Computed values

crystal & functional & result \\
\hline
a random fcc Ag0.917Al0.083 alloy & r²SCAN & mean Bader charge on silver atoms -0.09 e; mean Bader charge on aluminum atoms 0.98 e \\
fcc-Ag$_{0.833}$Zn$_{0.167}$ random alloy & r²SCAN & mean Bader charge on silver atoms -0.06 e; mean Bader charge on zinc atoms 0.28 e \\